Computed values

r2SCAN, from the optical spectrum predicts that ThIrP (P-6m2) has a plasma energy of the free electrons of 3.04 eV.
r²SCAN gives Fe2P-type Pd2Ge a share of sunlight that a flat surface absorbs of 43 %, a plasmonic quality −ε1/ε2 at 633 nm of 0.00, a reflectance at 633 nm of 54 %, a transmittance of daylight through a film 10 nm thick of 18 % and a contrast of the reflectance between polarisations at 633 nm of 1 points.